| Formula | Space group | System | Functional | Remark | Result |
|---|---|---|---|---|---|
| TiSnS3Se | P3m1 | Zr substituting for Sn, 1 in 4 | PBE+D3(BJ) | - | cell length a 3.552 angstrom; lattice parameter c 11.57 angstrom; avg. dopant–NN distance (6 neighbors) 2.555 angstrom; relative variation of the volume per atom -0.048 % |
| HfZrTiN3 | P3m1 | - | PBE | - | near-Fermi-level density of states (DOS, window half-width ≈ 0.4 eV) 0.333 states/eV per atom |
| CoPtNi | I4mm, No. 107 | - | EAM (force field) | - | G_Hill 56.43 GPa; Hill-averaged Young's modulus 154.2 GPa; c11 291.0 GPa; c12 138.9 GPa; c13 175.2 GPa; c33 197.9 GPa |
| SnGeO4 | Cmmm, No. 65 | neutral germanium vacancy, vs. pure elements, 24 atoms/cell | LAK | doubtful: it includes the strain energy of another functional's geometry | defect formation energy 12.38 eV |